{"compound": "aluminum arsenide", "space_group": "F-43m", "system": "stretched along [221], otherwise unconstrained", "method": "r2SCAN", "interatomic distance of the most elongated Al-As neighbor pair at 12.5% strain in tension [Å]": 2.649, "interatomic distance of the most elongated Al-As neighbor pair at 15% strain in tension [Å]": 2.701, "interatomic distance of the most elongated Al-As neighbor pair at 17.5% strain in tension [Å]": 2.760, "interatomic distance of the most elongated Al-As neighbor pair at 20% strain in tension [Å]": 2.838, "interatomic distance of the most elongated Al-As neighbor pair at 22.5% strain in tension [Å]": 2.937}